Q: What does rev-vdW-DF2 give for the reaction Mo(N(CH3)2)4* → Mo(CH3NCH2)(N(CH3)2)3* + H* on Mo(321) (remark: this method missed its lab check; the barrier may be far too high, as the path may not begin at the reactant's lowest pose)?
A: The activation energy from the adsorbed reactant is 0.48 eV and the E_a,app (from the gas-phase reactant) is -3.83 eV.

Task: estimate the rev-vdW-DF2 result for the elementary step RuO2* → RuO* + O* on I-covered Ru(0001) with 5.9 preadsorbed I atoms per nm² (in-plane cell area 1.02 nm²) (remark: this method missed its lab check on clean surfaces' barriers; the barrier may be too high, as the path starts above the reactants' lowest state).
Answer: activation energy from the adsorbed reactant 0.37 eV, reverse reaction barrier with respect to separately adsorbed products 0.91 eV and transition-state destabilization relative to the clean surface, both energies referenced to the gas (positive = less stable) 1.18 eV